Within r2SCAN+rVV10, a lone Ta atom adsorbed on Au(111) with both in-plane lattice constants expanded by 3% (remark: a lower site may have been missed) is found to have an adatom–Au bond length (shortest) at the lowest-barrier diffusion transition state of 2.48 Å, a height above the topmost atom of the clean surface at the saddle point of the lowest-barrier hop of 1.47 Å, an atoms-in-molecules (AIM) charge at the saddle point of the minimum-barrier hop of 1.34 e and an absolute Hirshfeld spin moment of the adatom at the saddle point of the easiest hop of 0.95 Bohr magnetons.